DFT results

## zinc blende Si0.5Ge0.5, silicon-site mercury, an ordered alloy, charge -1, spin 1/2, about Cs symmetry, nucleus: Si with 4 Ge at 2.39 to 2.41 Å, 6.15 Å from the atom with the most spin, mean of 2 alike
HSE results
remark: sensitive to the k-mesh
net spin on the atom (in its Voronoi cell): 0.029 electrons
net s spin on the atom (in its PAW sphere): 0.002 electrons
net p spin on the atom (in its PAW sphere): 0.011 electrons
net d spin on the atom (in its PAW sphere): 0.001 electrons

## monoclinic zirconia (P2_1/c, #14), vacancy–lanthanum defect pair (v(O)–La(Zr)), charge 0, spin 1/2, on the O site with 3 Zr at a mean 2.09 Å, about C1 symmetry, nucleus: Zr with 6 O at 2.03 to 2.28 Å, with the most spin
r2SCAN on HSE06 geometries results
net spin on the atom (in its Voronoi cell): 0.247 electrons

## zinc blende gallium arsenide (F-43m, #216), cobalt at an interstitial site, charge +1, spin 1, about Td symmetry, nucleus: Ga with 4 As at 2.45 to 2.47 Å, 4.71 Å from the atom with the most spin, mean of 12 alike
r2SCAN on HSE06 geometries results
net spin on the atom (in its Voronoi cell): 0.006 electrons

## rutile tin dioxide, tin-site rhodium, charge 0, spin 1/2, about D2h symmetry, nucleus: Sn with 6 O at 2.06 to 2.07 Å, 3.7 Å from the atom with the most spin, mean of 4 alike
r2SCAN on HSE06 geometries results
net spin on the atom (in its Voronoi cell): 0.000 electrons

## monoclinic HfO2 (P21/c), S on O's site next to Ti on Hf's site, charge -2, spin 1, on the O site with 3 Hf at a mean 2.08 Å, about C1 symmetry, nucleus: Hf with 6 O at 2.02 to 2.29 Å and 1 S at 2.51 Å, 3.46 Å from the atom with the most spin
DD-PBE0 on HSE06 geometries results
net spin on the atom (in its Voronoi cell): 0.009 electrons

## c-silicon, chromium–gallium defect pair (Cr(i)–Ga(Si)), charge 0, spin 5/2, about C3v symmetry, nucleus: Cr with 9 Si at 2.50 to 2.76 Å and 1 Ga at 2.51 Å, part of the defect and with the most spin
HSE results
net spin on the atom (in its Voronoi cell): 3.978 electrons
net s spin on the atom (in its PAW sphere): 0.033 electrons
net p spin on the atom (in its PAW sphere): 0.038 electrons
net d spin on the atom (in its PAW sphere): 3.722 electrons

## HfZrO4 (Pc), Al on Zr's site next to W on Hf's site, polar orthorhombic phase, Hf and Zr in alternate (001) planes, charge -3, spin 1, about C1 symmetry, nucleus: Zr with 7 O at 2.04 to 2.29 Å, 3.44 Å from the atom with the most spin
HSE results
net spin on the atom (in its Voronoi cell): 0.010 electrons
net s spin on the atom (in its PAW sphere): 0.003 electrons
net d spin on the atom (in its PAW sphere): 0.008 electrons

## α-quartz silica, sulfur–carbon defect pair (S(O)–C(Si)), charge -1, spin 1/2, about C1 symmetry, nucleus: Si with 4 O at 1.60 to 1.62 Å, 2.92 Å from the atom with the most spin
r2SCAN on HSE06 geometries results
remark: a lower, rearranged state exists
net spin on the atom (in its Voronoi cell): 0.018 electrons

## 3C-silicon carbide, boron–boron defect pair (B(Si)–B(C)), 3C polytype, charge +1, spin 1/2, about Cs symmetry, nucleus: C with 4 Si at 1.88 to 1.91 Å, 2.96 Å from the atom with the most spin, mean of 2 alike
r2SCAN on HSE06 geometries results
remark: probably depends on the cell's size
net spin on the atom (in its Voronoi cell): 0.033 electrons

## hexagonal lanthanum oxide, yttrium–strontium defect pair (Y(La)–Sr(La)), charge 0, spin 1/2, about C1 symmetry, nucleus: Y with 6 O at 2.21 to 2.47 Å, part of the defect, 2.42 Å from the atom with the most spin
PBEsol on HSE06 geometries results
remark: a lower, rearranged state exists
net spin on the atom (in its Voronoi cell): -0.010 electrons

## anatase titanium dioxide, titanium-site chromium, charge 0, spin 1, about C2v symmetry, nucleus: Ti with 6 O at 1.86 to 2.04 Å, 3.02 Å from the atom with the most spin, mean of 2 alike
DD-PBE0 on HSE06 geometries results
net spin on the atom (in its Voronoi cell): 0.011 electrons

## hafnon (hafnium silicate), titanium–fluorine defect pair (Ti(Hf)–F(O)), charge -1, spin 1, about Cs symmetry, nucleus: Si with 4 O at 1.60 to 1.63 Å, 3.51 Å from the atom with the most spin
PBEsol on HSE06 geometries results
net spin on the atom (in its Voronoi cell): 0.007 electrons